- NaNbO$_3$ (sodium niobium oxide) in R3c: r2SCAN+U ρ$_{calc}$ 4.55 g/cm^3, decomposition energy (negative if stable) -51 meV atom⁻¹; vs experimental value: NaNbO3 (orthorhombic, Pbcm): density = 4.55 g/cm³
- K$_2$Ni$_3$Te$_4$ in Fmmm: PBE calculated min. direct gap 0.25 eV
- Cs$_2$PdS$_2$ in Immm: r2SCAN+rVV10 total magnetic moment per atom 0.00 μ_B/atom
- BeAl$_2$S$_4$ in Pnma: r2SCANh calculated band-gap energy 4.04 eV
- GdScF$_6$ in R$\bar{3}$: r2SCAN+rVV10 V/N 15.5 Å³/atom
- Cs$_3$H$_2$PO$_3$(HPO$_3$) in Cm: r2SCAN V/N 18.9 Å³/atom
- HfSnSeS$_2$ in Pnma: r2SCAN+rVV10 V/N 24.6 Å³/atom
- Mn$_2$GeO$_4$ (manganese(II) orthogermanate) in Imma: r2SCAN+U ρ$_{calc}$ 5.11 g/cm^3, decomposition energy (negative if stable) -20 meV atom⁻¹; vs experimental value: density = 5.13 g/cm³ (β, modified spinel, X-ray density, quenched from high pressure, X-ray diffraction)
- Ba$_2$VSi$_2$O$_7$I in P4bm: r2SCAN+U V/N 16.1 Å³/atom
- Cs$_3$NiO$_2$ in Pnnm: r2SCAN+rVV10 (remark: the magnetic order is undecided) total magnetic moment per atom 0.00 μ_B/atom
- BaCuO$_2$ (barium cuprate) in I4/mmm: r2SCAN maximum atomic magnetic moment μ$_{max}$ 0.61 μB, magnetization 0.00 T, abs(P(E$_F$)) 0.0 %, min(E$_{non}$-FM) − E$_{FM}$ -34 meV per magnetic atom
- La$_2$Ge$_2$Bi in P4/mbm: r2SCAN calculated band-gap energy 0.00 eV
- YHf4TaGa4 in Pm: r2SCAN bulk modulus K 121 GPa
- CsAuS$_3$ in C2/c: r2SCAN+rVV10 ρ$_{calc}$ 5.03 g/cm^3, atomisation energy per atom 3.34 eV atom⁻¹
- Li$_4$Ni$_5$Al$_{11}$ in I4/m: PBE E$_{form}$ -0.41 eV atom⁻¹
- PBr$_4$ in Cm: r2SCAN+D4 V/N 34.8 Å³/atom